Simulation summary

formula; symmetry; case; theory; remark; result
Au2AlSn; P-6m2; -; PBEsol; -; volume per atom 20 Å³ per atom
magnesium germanium phosphide (MgGeP2); I-42d; substitutional lithium on the magnesium site (Li_Mg), 1 of 8 replaced; SCAN; -; "total magnetic moment per cell 0.904 μ_B; largest on-site spin moment 0.071 μ_B"
ordered NbSe1.5Te0.5; P3m1; neutral antisite tellurium on the selenium sublattice (Te_Se) (site 2 of 3), referenced to the elemental phases, 24 atoms per supercell, biaxial ε∥ = +1% in (0001); PBE+D3(BJ); -; energy of formation 0.6 eV
In2Ga2P3Sb; Pm; -; PET-OMat-S (machine-learned potential); -; volume per atom 26 Å³ per atom
Sn3Ge4SeTe6; Cm; substitutional gallium on the germanium site (Ga_Ge) (site 1 of 4), 1 of 12 replaced; rev-vdW-DF2; doubtful: it includes the strain energy of another functional's geometry; substitution energy E_sub 0.0 eV
BaAu2PbO4; C2/m; -; MACE-MPA-0 (machine-learned potential); -; volume per atom 20 Å³ per atom
Li2TaSbO6; R-3; (11-20) surface, 7.8 Å film; r2SCAN; -; electron affinity χ 4.7 eV
ordered ZnS0.8Se0.2; I-4; -; HSE06@PBE; -; "calculated largest energy gap near the Fermi level 2.902 eV; calculated HOMO-LUMO gap 2.902 eV"
Co3NiSi4; P21; (100) face, 8.9 Å thick; PBE; -; calculated electronic band gap 0.0 eV
RbLiS; P4/nmm; -; r2SCAN; -; "calculated largest energy gap near the Fermi level 3.587 eV; calculated HOMO-LUMO gap 3.587 eV"
Lu2TaNbO8; P2; -; r2SCAN; -; enthalpy of formation -3.5 eV atom⁻¹
SnGeSiN4; Pm; substitutional gallium on the tin site (Ga_Sn) (site 1 of 2), 1 of 4 replaced; PBE; -; substitution energy E_sub -0.6 eV
AuPdSn2; P-3m1; -; r2SCAN+SOC; -; "density of states within about 0.2 eV of the Fermi energy 0.359 states/eV per atom; mean Fermi speed 9.577 10⁵ m/s"
InVC2; P63mc; -; PET-OMat-S (machine-learned potential); -; lowest q = 0 optical phonon frequency ν_opt (minus sign if imaginary) 52.14 cm⁻¹
ordered InAs0.5P0.5; P3m1; (11-20) face, 6.3 Å thick; r2SCAN; -; "average nearest-neighbour interatomic distance 2.557 Å; slab thickness between the outermost nuclei 4.795 Å; shortest interatomic distance 2.501 Å"
Fe4Ni; C2/m; (100) face, 5.8 Å thick; PBE; -; magnetic moment per atom 2.4 μ_B/atom
VCrB4; Immm; -; MACE-MPA-0 (machine-learned potential); -; bulk modulus B0 269 GPa
ordered In0.5Al0.5Sb; P3m1; (11-20) face, 8.9 Å thick; LDA; -; ionization potential (IP) 5.1 eV
AlBN2; Pmc21; -; PBE; -; mixing enthalpy with respect to P63mc AlN and P63mc BN 246.2 meV per atom
HfSnO4; Cmmm; (100) surface, 13.4 Å film; PBEsol; -; ionization potential (IP) 7.5 eV
L12 Cu3Au; -; neutral missing gold atom (v_Au), supercell of 32 atoms, under copper-rich conditions; PBE; -; energy of formation 1.3 eV
InGaSe2; P3m1; -; LDA; -; volume per atom 25 Å³ per atom
ordered Cd0.25Zn0.75S; -; (11-20)-oriented film, about 8 Å thick, orientation given in the ordered crystal's axes, with oxygen in place of the outermost sulfur; PBE+D3; -; electron affinity χ 4.0 eV
SnSi3CGe3; Pmm2; neutral antisite tin on the silicon sublattice (Sn_Si) (next to 2 C), 32-atom supercell, referenced to the pure elements; PET-OMat-S (machine-learned potential); -; energy of formation 0.0 eV